Calculated properties

When Sb2TeS2 (Pnma) is calculated with G0W0@r²SCAN (with r²SCAN's spin-orbit coupling added), the calculated least direct gap by G0W0 with spin-orbit coupling is 1.19 eV and the calculated excess of the least direct gap over the band gap by G0W0 with spin-orbit coupling is 0.04 eV.
When Bi4As2Se3 (P-3m1) is calculated with r2SCAN, the magnetic moment is 0.00 μB/atom.
We ran the study of a defect (r²SCAN, against HSE06's band edges) on Au on Be's site in BeZnSi2As4 (I-4) and found that its defect's formation energy in mid-gap, under the growth that favours it is 0.76 eV and its defect's formation energy in mid-gap on its cheapest site, under the growth that favours it is 0.76 eV.
We ran r2SCAN on the Mn-Co-Sn compound MnCoSn4 (I422) and found that its calculated band gap is 0.00 eV.
When the thallium cerium sulfide Tl5CeS4 (C2/m) is calculated with r2SCAN, the density is 7.00 g/cm³, the energy above competing phases is 14 meV/atom and the cohesive energy is 3.56 eV/atom.
When the Ti-Ag-Al compound Ti7AgAl24 (P4/mmm) is calculated with r2SCAN, the volume is 15.7 Å³/atom.
When Cu8Hg4TcSi3Te8Se8 (C2) is calculated with HSE06, the calculated band gap is 0.67 eV.
We ran r2SCAN on the calcium gold nitride Ca3AuN (Pnma) and found that its density is 4.96 g/cm³, its energy above competing phases is 30 meV/atom, its cohesive energy is 3.74 eV/atom and its states at Fermi level is 0.53 per eV per atom.
We ran r2SCAN on the bismuth iron aluminum oxide Bi2FeAlO6 (Pc) and found that its density is 7.84 g/cm³ and its cohesive energy is 4.84 eV/atom.
When Sr16Ge15VO48 (Fm-3m) is calculated with r²SCANh, the formation energy is -2.49 eV/atom.
When PdZrF6 (Fm-3m) is calculated with HSE06, the calculated least direct gap is 4.53 eV, the density is 3.55 g/cm³ and the energy above competing phases is -18 meV/atom.
We ran DD-r²SCANH with spin-orbit coupling on RbYO2 (R-3m) and found that its excess of the least direct gap over the band gap by DD-r2SCANH is 0.19 eV.
We ran RPBE on the (100) surface of zinc ruthenium oxide ZnRuO4 (I-4) (slab: large) (remark: relaxed again to a volume 13% larger than its try's) and found that its adsorption energy of H by RPBE is -0.429 eV.
When the (102) surface of zinc indium aluminum telluride ZnInAlTe4 (I-4) is calculated with r²SCAN+rVV10, the surface energy is 0.54 J/m2.
We ran RPBE on the (0001) surface of In3Se4 (R-3m) and found that its adsorption energy of H by RPBE is 0.96 eV.
When Ag16BiGa7B8S32 (I-4) is calculated with HSE06, the calculated band gap with spin-orbit coupling is 1.80 eV, the density is 4.76 g/cm³ and the energy above competing phases is 47 meV/atom.
We ran r2SCAN on the (0001) surface of lanthanum nickel silicide LaNi2Si (R-3m) and found that its adsorption energy of O by r2SCAN is -3.37 eV, its adsorption energy of C by r2SCAN is 1.78 eV and its adsorption energy of C less that of O by r2SCAN is 5.15 eV.
When Na6Ge2Se7 (C2/c) is calculated with r²SCAN+rVV10, the formation energy is -0.99 eV/atom.
We ran r2SCAN on the Fe-Co-Al compound FeCo3Al2 (P4/mmm) and found that its magnetic moment is 0.87 μB/atom.
When the ordered Hf0.5Ti0.5N (10-14) surface (R-3m) is calculated with r²SCAN+rVV10, the surface energy is 1.86 J/m2.
We ran r2SCAN on the Ca-Zn compound CaZn11 (I41/amd) and found that its calculated band gap is 0.00 eV.
We ran r²SCAN+rVV10 on the (311) surface of zirconium copper oxide Zr3Cu3O (Fd-3m) and found that its surface energy is 2.05 J/m2.
When Zr2Ru5SiB2 (P4/mbm) is calculated with r2SCAN, the mean linear thermal expansion at 300 K in the full quasi-harmonic approximation by r2SCAN is 7.4 10⁻⁶/K and the share of the positive part of the expansion at 300 K that modes with a negative Grüneisen parameter cancel, by r2SCAN is 0.00 %.
We ran band alignment (HSE06, as a correction to r²SCAN+U+rVV10) on the (100) surface of bismuth gallium oxide BiGaO3 (Pnma) (against: CdTe) and found that its barrier for electrons from CdTe by HSE06 is 1.83 eV, its barrier for holes from CdTe by HSE06 is 0.61 eV and its limiting barrier from CdTe by HSE06 is 0.61 eV.
When Cu6Zn3Sn3Se4S8 (Cm) is calculated with HSE06, the calculated band gap is 0.93 eV.
We ran r²SCAN+rVV10 on Sc3SiTe2 (P-3m1) and found that its formation energy is -1.18 eV/atom.
When the B_i defect in calcium gadolinium oxide CaGdO2 (R-3m) is calculated with r2SCAN (remark: with one O atom pushed out of its site), the binding energy of one added B atom is -2.18 eV and the volume that one added B atom takes up is 22.8 Å³.
When the calcium scandium vanadium selenide Ca7Sc16VSe32 (C2/m) is calculated with HSEsol, the calculated band gap is 1.40 eV.
We ran r²SCAN+rVV10 on interstitial Ni in In3GaBi4 (P-43m) (remark: for that concentration alone, with the framework broken) and found that its binding energy of one added Ni atom is -0.78 eV.
When the cesium bismuth selenide Cs2Bi4Se7 (P21/m) is calculated with r²SCAN+rVV10, the magnetic moment is 0.00 μB/atom.
When the strontium tin tungsten oxide Sr7SnW16O48 (Cm) is calculated with r²SCAN+U, the magnetic moment is 0.22 μB/atom.
We ran RPBE on the orthorhombic copper germanide (001) surface (remark: on (001), nearest to Ge) and found that its barrier to splitting gaseous O2 in RPBE is 0.07 eV.